First-principles data

crystal & case & method & remark & harmonic wavenumber of the highest-frequency mode [cm-1] \\
\hline
[TeF(OH)$_3$(H$_2$O)] dissolved in water & distorted tetragonal pyramidal, singlet & B3LYP-D4/C-PCM with no outer waters & - & 3834 \\
aqueous [CoCl4(OH)]²⁻ & trigonal bipyramidal, quintet & B3LYP-D4/C-PCM with no outer waters & - & 3716 \\
[Cu(NH$_3$)$_2$(H$_2$O)$_4$]2+ (solvent: water) & S = 1/2 state in an octahedral environment & B3LYP-D4/C-PCM with no outer waters & - & 3834 \\
[TaCl(OH)$_4$(H$_2$O)] dissolved in water & oct., spin mult. 1 & B3LYP-D4/C-PCM with no outer waters & - & 3828 \\
[MoO$_3$Cl]⁻ in aqueous solution & singlet tetrahedral complex & B3LYP-D4/C-PCM with no outer waters & - & 962 \\
[Zr(CHO$_2$)(OH)$_3$(H$_2$O)$_2$] dissolved in water & distorted octahedral, singlet, ligand bound by 1 carboxyl O; ligand, in any protonation state: formate & B3LYP-D4/C-PCM with no outer waters & - & 3851 \\
aqueous-phase [Te(OH)$_3$(H$_2$O)$_2$]+ & distorted tetragonal pyramidal, singlet & B3LYP-D4/C-PCM with no outer waters & - & 3819 \\
[TiO(CH$_4$N$_2$O)(OH)$_2$(H$_2$O)$_2$] dissolved in water & distorted octahedral, singlet, ligand bound by 1 carbonyl O; ligand, in any protonation state: urea & B3LYP-D4/C-PCM with no outer waters & - & 3844 \\
aqueous-phase [Fe(NO$_3$)(OH)(H$_2$O)$_4$]+ & octahedral, sextet, ligand bound by 1 O; ligand, in any protonation state: nitrate & B3LYP-D4/C-PCM with no outer waters & a structure keeps a stray imaginary mode & 3813 \\
[Cr(H$_2$O)$_6$]2+ (solvent: water) & octahedral environment, total spin 2 & B3LYP-D4/C-PCM with no outer waters & - & 3839 \\
aqueous [NbF4(OH)(H2O)] & distorted octahedral, singlet & B3LYP-D4/C-PCM with no outer waters & - & 3808 \\
[Cu(SO$_4$)(OH)(H$_2$O)$_3$]⁻ in aqueous solution & square pyramidal, doublet, ligand bound by 1 sulfuryl O; ligand, in any protonation state: sulfate & B3LYP-D4/C-PCM with no outer waters & - & 3822 \\
[Al(NH$_2$OH)(H$_2$O)$_5$]3+ in water & octahedral, singlet, ligand bound by 1 O on N, protonated at amine N; ligand, in any protonation state: hydroxylamine & B3LYP-D4/C-PCM with no outer waters & - & 3802 \\
aqueous-phase [Fe(NH$_3$)$_2$(OH)(H$_2$O)$_2$]+ & trigonal bipyramidal, quintet & B3LYP-D4/C-PCM with no outer waters & - & 3836 \\
[SnCl(OH)$_4$(H$_2$O)]⁻ in aqueous solution & oct., spin mult. 1 & B3LYP-D4/C-PCM with no outer waters & - & 3819 \\
[V(OH)(H$_2$O)$_5$]2+ (solvent: water) & spin-1 octahedral complex & B3LYP-D4/C-PCM with no outer waters & - & 3820 \\